Computed values

Crystal & Space group & Case & Theory & Remark & Result \\
\hline
an isolated pair of neutral Tc and Sn atoms & - & lowest electronic state found, relative to the separate atoms & scalar-relativistic PBE0 & not checked against measurements & interaction energy at a separation of 0.35 Å 8432.4 eV; interaction energy at a separation of 0.4 Å 5785.3 eV; interaction energy at a separation of 0.45 Å 4149.0 eV; interaction energy at a separation of 0.5 Å 3078.2 eV; interaction energy at a separation of 0.6 Å 1764.9 eV; interaction energy at a separation of 0.7 Å 1017.3 eV \\
wurtzite GaN containing 16.7 at.% gadolinium relative to total cations & - & (0001) film at -1% biaxial strain, one quasi-random Ga40Gd8N48 cell & LDA & not checked against measurements & a lattice parameter 3.230 Å; c-axis lattice parameter 5.265 Å \\
cubic Cu & Fm3̄m & C_i–S_Cu defect pair, 108-site supercell, 1.75 Å apart, sharing no host neighbours, C beside 4 Cu & RPBE on rescaled r²SCAN geometries & not checked against measurements & E_b (positive if bound) -0.025 eV \\
α-quartz SiO₂ & - & P substitutional on Si neighboring a C substitutional on Si, charge +1 & r²SCAN & - & Q_Si (Bader, single atom at r = 3.2 Å from the defect centre) 3.23 e; Q_Si (Bader, single atom at r = 3.5 Å from the defect centre) 3.24 e; Q_Si (Bader, single atom at r = 3.6 Å from the defect centre) 3.23 e; Q_Si (Bader, single atom at r = 3.9 Å from the defect centre) 3.23 e; Q_Si (Bader, single atom at r = 4.0 Å from the defect centre) 3.23 e; Q_Si (Bader, single atom at r = 4.7 Å from the defect centre) 3.23 e \\
the gas-phase dissociation P(NMe2)2⁺ → P(NMe2)⁺ + NMe2 & - & - & ωB97M-V//ωB97X-D3(BJ) & not checked against measurements & energy change on dissociation at 0 K 4.17 eV \\
initially unpassivated ruthenium (0001) surface with oxygen adsorbed to an areal density of 11.9 atoms/nm² & - & removal of one surface atom as Ru(g), 0.76 nm² cell & rev-vdW-DF2//r²SCAN+rVV10 & not checked against measurements; an upper bound & removal energy at the easiest site found, with any ligands taken from the surface 8.76 eV \\
CsCl-type AgLa & - & r2SCAN structure & HSE06 + Boltzmann transport with a constant mean free path & the same calculation in r2SCAN missed its lab check; the lattice has imaginary phonons at 295 K in one or more functionals & ordinary R_H (295 K, B → 0) 1.70 ×10⁻¹⁰ m³/C \\
gas-phase reaction MoO2Br2 + Si(OH)(OSiH3)3 → MoO2(OSi(OSiH3)3)Br + HBr & - & second reactant: a molecular model of a lone silanol; surface modeled: silica & ωB97M-V//ωB97X-D3(BJ) & - & Eckart transmission coefficient for the highest-energy transition state at 100 °C 1.3; Eckart transmission coefficient for the highest-energy transition state at 200 °C 1.2; Eckart transmission coefficient for the highest-energy transition state at 300 °C 1.1; Eckart transmission coefficient for the highest-energy transition state at 400 °C 1.1 \\
zinc-blende SiGe & F4̄3m & interstitial Co atom, an ordered alloy, in its lowest form at each charge & HSE06 & the spin is unsure; a charge isn't stable at this strain; not checked against measurements & Fermi level above E_V at which the stable charge state changes between +1 and 0, with -2% biaxial strain in the (001) plane 0.877 eV; Fermi level above E_V at which the stable charge state changes between +1 and 0, with +2% biaxial strain in the (001) plane 0.805 eV \\
α-Al2O3 & R-3c & Ru on Al's site, charge -1, no free-carrier scattering, averaged over directions & HSE06 (partly with r²SCAN force constants) + T-matrix and Boltzmann transport & the same calculation in r2SCAN missed its lab check on dopants that give free carriers; the defect's scattering is probably a little low & lattice thermal conductivity at 300 K for a defect concentration of 1 × 10¹⁷ cm⁻³ 37.3 W/m·K; lattice component of the thermal conductivity at 300 K with 1 × 10¹⁸ defects per cm³ 37.2 W/m·K; lattice heat conductivity for 1 × 10¹⁹ defects per cubic centimeter at 300 K 35.9 W/m·K; lattice thermal conductivity κ_L (300 K, 1e20 defects/cm³) 28.6 W/m·K; phonon heat conductivity for 1 × 10²¹ defects per cubic centimeter at 300 K 14.8 W/m·K \\
4H-SiC & - & interstitial O atom neighboring an As substitutional on Si, 4H polytype, charge -1, on the Si site with 4 C at 1.88 to 1.89 Å, atom: As with 4 C at 1.94 Å, part of the defect & r²SCAN ΔSCF & such values missed their lab check & As 3d XPS chemical shift vs. As on the Si site (q = +1) -0.82 eV; initial-state term of ΔE_B(As 3d) (reference: As on the Si site, defect charge +1) -0.79 eV; final-state relaxation contribution to the As 3d BE shift (reference: As on the Si sublattice at charge +1) -0.03 eV \\
Pt adatom on free-standing 1L 1H-WSe₂ with one top-face Se atom exchanged for O & - & - & HSE06+rVV10 on r²SCAN+rVV10 geometries & not checked against measurements & ΔE‡ for downward passage through the sheet, relative to the landing site on the upper face 2.16 eV; crossing barrier from the lower face to the upper face, with the landed adatom as initial state 2.39 eV \\
aq. HO₂⁻ oxidation of SiH₂(OH)-SiF₃ (Si-Si bond, Si cluster model) & - & 3 further explicit waters, etchant at 1 mol/L, an alternative to the lowest path found, multistep oxidation & PBE0-D3(BJ)/SMD//B3LYP-D4 & this method missed its lab check & ΔG‡ at 25 °C (maximum rise in G from the reactants or any prior minimum) 23.2 kJ/mol \\
bare Mo(110) & - & C atom (in C2H5S; bonded to 2 H, C and S) of the adsorbed product of the step EtSH → SEt* + H* (EtSH dissociates at a bond to H), coverage 0.89 per nm² & r²SCAN ΔSCF on r²SCAN+rVV10 geometries & not checked against measurements; the product may have lower forms & core-level C 1s binding-energy shift (relative to C bonded to 2 H, C and S in gaseous EtSH, after adding the adsorbate-free surface's work function) -1.95 eV; initial-state part of the C 1s shift (relative to C bonded to 2 H, C and S in gaseous EtSH, after adding the adsorbate-free surface's work function) 1.03 eV; final-state (screening) part of the C 1s shift (relative to C bonded to 2 H, C and S in gaseous EtSH, after adding the adsorbate-free surface's work function) -2.98 eV \\
alpha-Ge & - & N-vacancy complex, net spin 1 μB at charge 0 and 0 μB at charge -1 & HISS & the spin is unsure; a lower electronic state was found; such barriers missed their lab check, and real ones can be far lower & non-radiative electron-capture barrier by Marcus theory, starting from charge state 0 0.20 eV; Marcus barrier for hole capture in charge state -1 0.03 eV \\
m-ZrO₂ & - & N substitutional on O, charge 0, spin 1/2, on the O site with 3 Zr at a mean 2.09 Å, about C1 symmetry, nucleus: O with 3 Zr at 2.05 to 2.15 Å, 2.83 Å from the atom with the most spin & r²SCAN on HSE06 geometries & this charge is never the stable one; the sign means little, as η is near 1 & ¹⁷O C_Q -0.39 MHz \\
gas-phase protolysis Ni(CH2CHCH2)Cp + CH3OH → Ni(CH3O)Cp + CH3CHCH2 & - & - & ωB97M-V//ωB97X-D3(BJ) & - & Eckart-barrier tunnelling transmission coefficient at 100 °C for the highest saddle point along the triplet reaction path 3.9; Eckart-barrier tunnelling transmission coefficient at 200 °C for the highest saddle point along the triplet reaction path 2.3; Eckart-barrier tunnelling transmission coefficient at 300 °C for the highest saddle point along the triplet reaction path 1.7; Eckart-barrier tunnelling transmission coefficient at 400 °C for the highest saddle point along the triplet reaction path 1.5 \\
amorphous InGaZnO4 of low density (5.53 g/cm³) & - & O atom (bonded to 1 In and 3 Zn; 3.95 Å from the defect) at an O vacancy (charge 0; the missing O was bonded to 1 Ga and 2 Zn; nearest metals Zn at 1.7 Å, Ga at 1.9 Å, Zn at 2.5 Å, Zn at 3.3 Å and Ga at 3.8 Å) & LAK on r²SCAN geometries & such values missed their lab check; a learned potential made the glass; it may ionize in a larger cell & oxygen-17 quadrupolar coupling C_Q 1.80 MHz \\
β-Si3N4(0001) with 6.0 NH2 and 6.0 NH per nm² & - & band of the free N-H stretch of weakly hydrogen-bonded NH2 bonded to Hf and Si (one mode per cell) at the reacting site before the step N-HfCl3* + NH3 → N-HfCl2(NH2)* + HCl (earlier: HfCl4 binds at N-H and loses Cl as HCl), 1.5 nm² cell & PBEsol & such values missed their lab check in r2SCAN+rVV10 & harmonic frequency 3369 cm-1 \\
regular Si-Si bond near the SiO₂/Si(001) interface (model 3) & - & 1.6 Å into the Si from interface 1, total charge +1, reaction: Si-H-Si → Si-Si + H on a nearby anion & HISS + transition-state theory with a kT/h prefactor & one path at one site in one model; not checked against measurements & lg(k_f/s⁻¹), ZPE-corrected, at 125 °C -7.8; lg(k_f/s⁻¹), ZPE-corrected, at 400 °C 0.9 \\
gaseous IrCl3(NH2) & - & name: amidotrichloroiridium & ωB97M-V//ωB97X-D3(BJ) & not checked against measurements & VIE 9.86 eV; adiabatic ionization potential 9.06 eV; EA_vert 3.51 eV \\
clean CoSi₂(111) with the surface stacking sequence Si/Co/Si & - & surface Co atom (bonded to 7 Si, and to Cl and Ti of the adsorbate; 0.4 Å below the adsorbate-free surface's top heavy atom) beside reacted TiCl4 (split into Cl3Ti (on Co and Si) and Cl (on Co and Si)), coverage 0.91 per nm² & r²SCAN ΔSCF on r²SCAN+rVV10 geometries & its lab check passed, but had no case like this; its calibration, in a metal, may not carry over; other products may be lower & Fermi-referenced Co 2p3/2 XPS binding energy calibrated to a single measured peak 778.45 eV \\
zinc-blende GaAs & F4̄3m & Ga monovacancy neighboring an O substitutional on As, in its lowest form at each charge & r²SCAN & - & P_min (q = -1, E_F at VBM), lowest principal value of the elastic dipole tensor P_ij (P > 0 for expansion) -20.8 eV; elastic dipole tensor, middle principal component, q = -1, E_F at VBM, positive if the defect expands the lattice -15.2 eV; largest principal elastic dipole component, q = -1, Fermi level referenced to and set at the VBM (positive sign for lattice dilation) -5.7 eV \\
silicon (100) surface in the 2×1 reconstruction with one chlorine atom bonded to each dimer atom & - & C atom (bonded to 2 N, and to Si of the surface) of intact adsorbed 1,3-dimethylimidazol-2-ylidene, coverage 0.85 per nm² & PBEsol ΔSCF on r²SCAN+rVV10 geometries & not checked against measurements; a bond of the surface opens; less sure, as electrons probably drifted into a level that the hole pulls down & core-level C 1s binding-energy shift (relative to C bonded to 2 N in gaseous IMe) 1.89 eV \\
aqueous species Hf(HO₂)₂(O₂)(OH)₂²⁻ & - & pentagonal bipyramidal, singlet, ligand bound by 4 O and 1 OH, protonated at O and coordinated O; ligand, in any protonation state: peroxide & ωB97M-V/SMD//B3LYP-D4 with 12 explicit outer waters & - & sum of IAO charges on the outer-shell water molecules -0.66 e \\
gaseous SiClI & - & name: chloroiodosilylene & r²SCAN-D4//ωB97X-D3(BJ) & not checked against measurements & EA_vert 1.36 eV; AEA 1.66 eV; anion VDE 1.76 eV \\
B4 ZnO & - & Sn substitutional on Zn neighboring a Cu substitutional on Zn, charge +1, atom: O with 1 Sn at 1.98 Å and 3 Zn at 2.05 to 2.10 Å, 2.0 Å from the defect & r²SCAN & - & QTAIM atomic charge of O in the ground state -1.26 e; change in O Bader charge relative to the perfect crystal 0.01 e \\
As substituting for one Ir atom 2.2 Å beneath the stepped Ir(211) surface & - & - & r²SCAN+rVV10 on rescaled rev-vdW-DF2 geometries & the same calculation in rev-vdW-DF2 missed its lab check on pure metals & ΔE for host + AsH₃(g) → host with As in place of one Ir + 3/2 H₂(g) + Ir(s) 0.49 eV; segregation energy ΔE_seg referenced to a like site 4.6 Å beneath the surface (negative values favour this site) -0.52 eV \\
W & Im-3m & Al on W's site at the coherent twin boundary on (112) & r²SCAN & not checked against measurements & segregation energy at the site closest to the fault plane (negative = bound) 0.076 eV; ΔE_seg (most favorable site near the fault, negative = segregation favored) -0.174 eV \\
product complex of the gas-phase ligand exchange Ti(N(CH3)2)4 + AlH(CH3)2 → TiH(N(CH3)2)3 + Al(N(CH3)2)(CH3)2 & - & singlet & r²SCAN-D4//ωB97X-D3(BJ) & not checked against measurements & relative enthalpy at 298 K (vs. separated reactants) -137.3 kJ/mol \\
gas-phase reaction MoCl5 + C6H5OH → Mo(OC6H5)Cl4 + HCl & - & second reactant: a molecular model of a phenolic hydroxyl; surface modeled: an oxidised carbon mask, or a resist & ωB97M-V//ωB97X-D3(BJ) & - & Eckart transmission coefficient for the highest-energy transition state at 100 °C 1.5; Eckart transmission coefficient for the highest-energy transition state at 200 °C 1.3; Eckart transmission coefficient for the highest-energy transition state at 300 °C 1.2; Eckart transmission coefficient for the highest-energy transition state at 400 °C 1.2 \\
amorphous indium gallium zinc oxide with an atomic ratio of In:Ga:Zn = 3:1:2 & - & Zn atom (bonded to 4 O at 1.90 to 2.06 Å), defect-free, quenched sample 4 & LAK on r²SCAN geometries & such values missed their lab check; a learned potential made the glass & zinc-67 quadrupolar coupling C_Q 34.4 MHz \\